DFT results

1. HfTaNbC3 (I4mm), (110) face, 9.0 Å thick layer: GGA-PBEsol surface energy 1.70 J/m2
2. CaAl2Si2-type BaCd2As2, (10-11) face, 10.4 Å thick layer: GGA-PBEsol surface energy 0.72 J/m2
3. YCu2 (Imma), (100) surface, 4.2 Å film: GGA-PBEsol surface energy 1.57 J/m2
4. LaMnSi2 (Cmcm), (001) face, 4.0 Å thick layer: GGA-PBEsol surface energy 1.61 J/m2
5. baddeleyite (zirconium oxide), (100) face, 5.1 Å thick layer: MACE-MPA-0 (machine-learned potential) surface energy 1.14 J/m2; vs measured: ZrO2 (monoclinic, P21/c): mean surface energy = 1.9 J/m² (surface enthalpy, derived from calorimetric data)
6. NbP2 (C2/m), (100) surface, 15.4 Å film: GGA-PBE (remark: doubtful: it includes the strain energy of another functional's geometry) surface energy 2.18 J/m2
7. chromium tetraboride (CrB4) (Pnnm), (010) face, 8.2 Å thick layer: GGA-PBEsol surface energy 4.49 J/m2
8. cobalt (Co) (Fm-3m), (110) face, 5.0 Å thick layer: r2SCAN+rVV10 (remark: doubtful: it includes the strain energy of another functional's geometry) surface energy 3.02 J/m2; vs measured: Co (Fm-3m): mean surface energy = 2.282 J/m² (high temperature, near melting point)
9. tetragonal scheelite bismuth orthovanadate (I41/a), (001) face, 5.8 Å thick layer: GGA-PBEsol surface energy 0.39 J/m2
10. NiCu2Al (P3m1), (11-20) face, 8.0 Å thick layer: EAM (force field) surface energy 1.56 J/m2
11. HfNbO4 (P21/c), (001) face, 10.6 Å thick layer: DFT-LDA (remark: doubtful: it includes the strain energy of another functional's geometry) surface energy 1.50 J/m2
12. β-brass (CuZn) (Pm-3m), (110) surface, 6.3 Å film: DFT-LDA (remark: doubtful: it includes the strain energy of another functional's geometry) surface energy 1.90 J/m2
13. In3NAs2 (I-4m2), (100) face, 8.1 Å thick layer: PET-MAD-S 1.6 (machine-learned potential) surface energy 0.56 J/m2
14. alpha-As2Te3 (C2/m), (100) surface, 20.9 Å film: PET-MAD-S 1.6 (machine-learned potential) surface energy 0.09 J/m2
15. MgCuO3 (R-3), (0001) face, 18.2 Å thick layer: r2SCAN+D3(BJ) (remark: doubtful: it includes the strain energy of another functional's geometry) surface energy 1.05 J/m2
16. ordered W0.5Mo0.5Si2 (Imma), (110) face, 7.8 Å thick layer: GGA-PBEsol surface energy 2.80 J/m2
17. Ti2Ag (I4/mmm), (001) face, 12.1 Å thick layer: EAM (force field) surface energy 1.65 J/m2
18. Ga3PAsSb (P3m1), (11-20) surface, 4.1 Å film: GGA-PBEsol (remark: doubtful: it includes the strain energy of another functional's geometry) surface energy 0.52 J/m2
19. YTaC2 (R-3m), (11-20) face, 4.9 Å thick layer: GGA-PBE (remark: doubtful: it includes the strain energy of another functional's geometry) surface energy 2.68 J/m2
20. MgY2C2 (P-6m2), (11-20) surface, 3.7 Å film: GGA-PBEsol surface energy 0.90 J/m2
21. bcc Fe (Im-3m), (110) surface, 5.9 Å film: MEAM (force field) surface energy 2.35 J/m2; vs measured: Fe (Im-3m): mean surface energy = 1.95 J/m²
22. InGa2As2Bi (P3m1), (11-20) face, 8.6 Å thick layer: PBE+D3(BJ) (remark: doubtful: it includes the strain energy of another functional's geometry) surface energy 0.46 J/m2
23. ordered Ga0.4Al0.6P (Cm), (010) face, 3.9 Å thick layer: MACE-MPA-0 (machine-learned potential) surface energy 0.73 J/m2
24. Ga2AlAsSb2 (P3m1), (11-20) face, 4.3 Å thick layer: PET-OMat-S (machine-learned potential) surface energy 0.39 J/m2